Calculated properties

When NaCr3Te3 (P63/m) is calculated with DFT-r2SCAN, the formation energy is -0.5 eV/atom.

We ran Boltzmann equation in r²SCAN on BeSiN2 (P-4m2) (temperature: 300) and found that its mean lattice thermal conductivity in r2SCAN at 300 K is 271.7 W/(m K), its lattice thermal conductivity in its worst direction at 300 K by the Boltzmann equation in r2SCAN is 173.23 W/(m K), its ratio of the best direction's lattice thermal conductivity to the worst's at 300 K by the Boltzmann equation in r2SCAN is 1.85, its mean width of the phonons, as a share of their frequency, at 300 K by the Boltzmann equation in r2SCAN is 0.13 % and its share of the lattice thermal conductivity that is tunnelling between modes at 300 K by the Boltzmann equation in r2SCAN is 0.03 %.